Simulation summary

[rev-vdW-DF2] formation of SiBr2* and Cl* from adsorbed SiBr2Cl on (010)-oriented ScSi with Sc/Si surface termination (Miller indices for c < a < b) (remark: not checked against measurements): reaction energy (each species adsorbed separately) = -1.27 eV